{"compound": "VRuO4", "space_group": "Cmmm", "system": "(010) surface, 13.3 Å film", "method": "PBE", "surface energy [J/m2]": 0.52}